DFT results

Formula  Symmetry  Case  Functional  Remark  Electron affinity (EA) [eV]
HfSn2S3Se3  No. 146  isolated sheet, 1-layer-thick film  optPBE-vdW  doubtful  5.72
ZrTe2  C2/m  (010) surface, 3.9 Å film  r2SCAN meta-GGA  -  4.53
NaFeO6I (11-20) surface  No. 149  d_slab = 5.0 Å  HISS  -  5.01
Na3ScBr6  P-31c  (0001) surface, 19.4 Å film  HSE12  -  3.64
LiBaP  P-6m2  (11-20) surface, 17.5 Å film  HSE06 hybrid DFT  -  1.79
BaTa2O6 (11-20) surface  No. 162  d_slab = 8.0 Å  DFT (PBEsol)  -  3.48
PbHfO3 (010) surface  No. 11  d_slab = 6.9 Å  HSEsol  -  2.13
Cu2SnS3 (010) surface  No. 43  d_slab = 11.4 Å  DFT (PBEsol)  -  4.84
MgSnPAs  Cc  (010) surface, 4.2 Å film  DFT (PBEsol)  -  4.18
CdZn4SeTe4 (11-20) surface  No. 160  d_slab = 8.6 Å  PBEsol+D3(BJ)  -  3.77
BaAu2SnS4 (010) surface  No. 23  d_slab = 7.7 Å  HSE06 hybrid DFT  -  3.82
CaBi2O4  C2/m  (010) surface, 8.8 Å film  r2SCAN meta-GGA  -  2.57